Crystal & Space group & System & Functional & Result \\
\hline
EuGaSi & P63/mmc & on the lattice of EuGaGe & PBEsol & mean distance to the nearest neighbour 2.678 Å; mean distance from the Si site to its 3 nearest neighbours 2.454 Å \\
LaAgTiO$_{4}$ & P4/nmm & at 6 GPa & r²SCAN & hole mass (harmonic mean over directions) 1.226 m_e \\